Simulation summary

When tetragonal KNaLa2Sn4O12 (space group I4/mmm) is calculated with r2SCAN meta-GGA, the E_f is -2.38 eV/atom. When a (010) slab of orthorhombic Bi2O3 (bismuth oxide) (space group Pbcn) (t_film = 10.4 Å) is calculated with HSE06 hybrid DFT, the ionisation energy is 5.49 eV. When the tetragonal In8Se(100) surface (space group I4/mmm) (t_film = 11.3 Å) is calculated with vdW-DF3-opt2 (remark: doubtful: it includes the strain energy of another functional's geometry), the surface formation energy is 0.45 J/m². We ran r2SCAN+rVV10 on neutral antisite tellurium on the palladium sublattice (site 3 of 5) in tetragonal CrPd14Te (space group P4/mmm) (supercell of 32 atoms) and found that its DOS near EF (about ±0.4 eV) is 0.988 states/eV per atom, its spin polarization P close to the Fermi level is 17.97 % and its maximum local spin moment is 3.484 μ_B. We ran GGA-PBEsol on the (110) surface of TiIn (space group Pmma) (10.2 Å film) and found that its DOS near EF (about ±0.2 eV) is 1.077 states/eV per atom. We ran r2SCAN+SOC on gallium at the indium position in tetragonal Pt9ZnIn2 (space group P4/mmm) (1 of 4 replaced) (remark: doubtful: it includes the strain energy of another functional's geometry) and found that its energy of substitution is -0.02 eV. When neutral hydrogen at an interstitial site in monoclinic Hf2SnGeO8 (space group P2/m) (24-site supercell, all Δμ = 0 relative to the elemental phases) is calculated with MACE-MPA-0+D3(BJ) (machine-learned potential), the E_form is -0.35 eV. We ran GGA-PBEsol on neutral antisite carbon on the sulfur sublattice in trigonal Hf8C3N3S2 (space group P-3m1) (48-site supercell, all Δμ = 0 relative to the elemental phases) (remark: doubtful) and found that its E_form is 2.24 eV. When the (110) surface of Ru2AuAl3 (space group P4/mmm) (10.9 Å film) is calculated with r2SCAN+SOC, the DOS near EF (about ±0.2 eV) is 0.292 states/eV per atom. When Fe0.2Co0.8 (alloy) is measured, the saturation moment per atom is 1.95 μB. When FeCo4 (space group I4/m) is calculated with r2SCAN+rVV10, the total magnetic moment per atom is 2.11 μB per atom. We ran PET-OMat-S (machine-learned potential) on SrPt4Sb6 (space group C2/c) and found that its volume is 25.2 A^3/atom. We ran GGA-PBEsol on neutral antisite gold on the platinum sublattice (next to 8 Pd and 4 Pt) in monoclinic Pt3Pd4Au (space group C2/m) (supercell of 32 atoms) and found that its DOS near EF (about ±0.4 eV) is 1.458 states/eV per atom. When the neutral manganese vacancy in monoclinic MoMnF5 (space group C2/c) (supercell of 28 atoms) is calculated with GGA-PBEsol, the calculated largest gap near EF is 0.730 eV and the calculated energy separation between the highest filled and lowest empty states is 0.000 eV. When the tetragonal Cu8Ge(110) surface (space group I4/mmm) (t_film = 10.7 Å) is calculated with GGA-PBEsol, the DOS near EF (about ±0.2 eV) is 0.329 states/eV per atom. When the hexagonal FeNi2(10-10) surface (space group P-62m) (t_film = 11.7 Å) is calculated with r2SCAN meta-GGA, the work function Φ is 4.77 eV. We ran GGA-PBEsol on neutral antisite antimony on the arsenic sublattice (site 1 of 2) in monoclinic Ga4PAs2Sb (space group Pm) (32-site supercell, all Δμ = 0 relative to the elemental phases) and found that its E_form is 0.53 eV.